H4MnSOCl2 (C2) by rev-vdW-DF2 → highest spin magnetic moment among all atomic sites 4.435 Bohr magnetons
CaY$_{3}$ (P$\bar{6}$m2) by r2SCAN → a-axis lattice constant 3.686 angstrom, c-axis length 12.03 angstrom, D$_{calc}$ 3.598 g/cm^3, average nearest-neighbor distance 3.567 angstrom, shortest interatomic distance 3.528 angstrom